With r²SCAN, we obtain for BeZnS<sub>2</sub> (No. 115) (remark: doubtful: it includes the strain energy of another functional's geometry) a formation energy of -1.09 eV per atom.